{"compound": "Ru at the coincidence heterointerface of Cu(111) on Si-terminated 3C-SiC(111)", "system": "solute replacing Cu, d = 0.6 Å from the interface plane, solute density 1/0.72 nm⁻², coincidence cell 13:9, twist 13.9°, ε(SiC) = -1.4%, -1.4%", "method": "r2SCAN meta-GGA", "remark": "not checked against measurements; an idealized interface, with no sites tried inside the SiC", "segregation energy from a substitutional site in bulk Cu (negative if bound) [eV]": -0.68}
{"compound": "S at the coincidence-site interface joining Cu(001) to TiN(001)", "system": "solute replacing Cu, d = 1.6 Å from the interface plane, solute density 1/0.83 nm⁻², coincidence cell 13:9, twist 33.7°, ε(TiN) = 1.5%, 1.5%", "method": "r2SCAN meta-GGA", "remark": "not checked against measurements; an idealized interface, with no sites tried inside the TiN", "segregation energy from a substitutional site in bulk Cu (negative if bound) [eV]": -1.41}
{"compound": "palladium at the coincidence-lattice interface of copper (111) with the nitrogen-terminated (0001) face of WC-type TaN", "system": "areal solute density 1/0.66 nm⁻², commensurate 4:3 surface cells, θ = 30°, ε(TaN) = -0.6%, -0.6%", "method": "DFT (PBEsol)", "remark": "not checked against measurements; an idealized interface, with no sites tried inside the TaN", "segregation energy from a substitutional site in bulk Cu (negative if bound) (most stable site) [eV]": -0.03}
{"compound": "Al at the Σ19 (331)[1-10] symmetric tilt grain boundary in fcc Cu", "system": "one solute atom per 1.11 nm²", "method": "r2SCAN meta-GGA", "remark": "this method missed its lab check", "segregation energy from a substitutional site in bulk Cu (negative if bound) (most stable site) [eV]": -0.12}